Simulation summary

1. TeO2 [P212121]: r2SCAN+rVV10 computed band gap 3.48 eV; vs experiment: TeO2 (P41212): optical gap 3.5 eV
2. tetragonal NbCs2SCl5 [I4mm]: r2SCAN+rVV10 computed band gap 2.16 eV
3. triclinic SbN9 [P-1]: HSE06 computed band gap 3.27 eV
4. rhombohedral ordered Bi2Te1.5Se1.5 [R3m]: HSE06 computed band gap 0.63 eV
5. Lu2OsIn [P4/mmm]: r2SCAN+rVV10 computed band gap 0.00 eV
6. orthorhombic FeVH [Pmma]: HSE06 computed band gap 0.00 eV
7. tetragonal ZnCd2MgTe4 [I-4]: HSE06+D3 computed band gap 2.28 eV
8. tetragonal Ta2N [P4/nmm]: HSE06 computed band gap 0.00 eV; vs experiment: Ta2N (phase not stated): band gap 0 eV (metallic, no gap)
9. monoclinic Al2Ag2Te3Se [C2]: an optimally tuned hybrid with spin-orbit coupling computed band gap 2.50 eV
10. CuSbAs2 [I-42d]: HSE06+D3 (remark: without spin-orbit coupling) computed band gap 0.06 eV
11. orthorhombic Ni3ScSi2 [Pmmn]: r2SCAN computed band gap 0.00 eV
12. thiospinel Co2ZnS4: r2SCAN computed band gap 1.00 eV